Calculated properties

At the PBE+U level, K4MnNi3F12 [#166] shows a magnetic moment per atom of 0.05 μ_B/atom. According to DFT (PBE), CoPtNi2 [#25] has a magnetic moment per atom of 0.91 μ_B/atom. According to DFT (PBEsol), NdNi3C [#221] (under an applied pressure of 1.5 GPa) has a magnetic moment per atom of 0.48 μ_B/atom. According to DFT (r2SCAN), Ag2Cr3BiO8 [#166] has a magnetic moment per atom of 0.53 μ_B/atom. According to DFT (PBE), NiCo2Al2 [#156] has a magnetic moment per atom of 0.46 μ_B/atom. At the PBE+U level, NaFeCrF6 [#1] shows a magnetic moment per atom of 0.48 μ_B/atom. At the DFT (r2SCAN) level, CdNi2GeO5 [#129] shows a magnetic moment per atom of 0.00 μ_B/atom. According to DFT (r2SCAN), MnFe2PtCo8 [#25] has a magnetic moment per atom of 1.94 μ_B/atom. According to PBE+U, LaNiGe2O7 [#67] has a magnetic moment per atom of 0.27 μ_B/atom. According to DFT (r2SCAN), MnFePtNi [Cmmm] (at 1.5 GPa) has a magnetic moment per atom of 1.57 μ_B/atom. According to DFT (PBE), ordered FeCo2In0.5Al0.5 [#166] (ε_biax = +1.2% in the (0001) plane) has a magnetic moment per atom of 1.26 μ_B/atom. According to DFT-LDA, LaMnO3 (lanthanum manganese oxide) [#221] (under an applied pressure of 6 GPa) has a magnetic moment per atom of 0.66 μ_B/atom. According to SCAN, Li8VO6 [#148] (ε_biax = -2% in the (0001) plane) has a magnetic moment per atom of 0.07 μ_B/atom. At the MS2 level, rutile nickel difluoride [#136] shows a magnetic moment per atom of 0.00 μ_B/atom. According to DFT (PBE), Ta2MoN3 [#189] has a magnetic moment per atom of 0.06 μ_B/atom. At the DFT (PBE) level, Hf6V8Fe8Si7 [#225] shows a magnetic moment per atom of 0.00 μ_B/atom.